First-principles data

Task: estimate the LDA result for ThCo<sub>2</sub>Ge<sub>2</sub> (P4/nmm) (spins alternating (110) planes) (remark: doubtful).
Answer: magnetization M 0.01 μB per atom

Q: What does LDA give for TaGe<sub>2</sub> (tantalum digermanide) (P6<sub>2</sub>22) (remark: doubtful: it includes the strain energy of another functional's geometry)?
A: The E<sub>f</sub> is -0.31 eV per atom.

Task: estimate the PBE result for La<sub>3</sub>TaO<sub>7</sub> (Cmmm) (+1% biaxial strain in the (001) plane, other dimensions held) (remark: doubtful).
Answer: hole effective mass (harmonic mean over directions) 1.516 m₀

Task: estimate the TPSS result for CrNbO<sub>4</sub> (chromium niobate) (I-4m2) (remark: doubtful: it includes the strain energy of another functional's geometry).
Answer: E<sub>f</sub> -2.25 eV per atom

Task: estimate the PBE result for FeNi<sub>4</sub> (C2/m) (-0.8% uniaxial strain along [100]).
Answer: largest Fe–ligand distance in the first coordination shell 2.518 angstrom and average transverse strain 0.202 %

Task: estimate the r2SCAN result for ordered Bi<sub>2</sub>Se<sub>0.75</sub>S<sub>0.25</sub> (P3m1).
Answer: theoretical E<sub>gap</sub> 0.00 eV

Q: What does PBE give for Be<sub>12</sub>Mn (I4/mmm)?
A: The E<sub>f</sub> is -0.06 eV per atom.

Task: estimate the PBE result for ordered InP<sub>0.25</sub>As<sub>0.75</sub> (P3m1).
Answer: bulk elastic modulus 51 GPa

Task: estimate the PET-OMat-S (machine-learned potential) result for SnWO<sub>5</sub> (Pmn2<sub>1</sub>) (-1.2% uniaxial strain along [001]).
Answer: volume 14.5 A^3/atom

Task: estimate the PBE+D3(BJ) result for Si4CGe3 (Amm2) (+0.8% uniaxial strain along [010]).
Answer: theoretical E<sub>gap</sub> 0.00 eV

Task: estimate the r2SCAN result for Pb4Bi2PN (Amm2).
Answer: E<sub>f</sub> 0.28 eV per atom

Q: What does PBE+U give for LiCoSi2O6 (Cc)?
A: The volume is 13.2 A^3/atom.

Task: estimate the PBEsol result for Mg<sub>3</sub>Pd<sub>3</sub>As<sub>4</sub> (P-43m) (+0.8% uniaxial strain along [111]).
Answer: density of states within about 0.2 eV of the Fermi energy 0.536 states/eV per atom, strain energy 0.240 meV atom⁻¹ and σ<sub>uniaxial</sub> (tensile > 0) 0.465 GPa

Q: What does MACE-MPA-0 (machine-learned potential) give for GaB<sub>5</sub>P<sub>6</sub> (Cm) (remark: without LO-TO splitting)?
A: The highest-frequency Γ mode without LO–TO splitting is 570 cm⁻¹.

Q: What does PBE+D3(BJ) give for Pt3S2Se4 (C2/m) (-1.6% biaxial strain in the (001) plane)?
A: The theoretical E<sub>gap</sub> is 0.00 eV.

Q: What does PBEsol give for VMo<sub>2</sub>N<sub>3</sub> (R32)?
A: The density of states within about 0.2 eV of the Fermi energy is 0.541 states/eV per atom.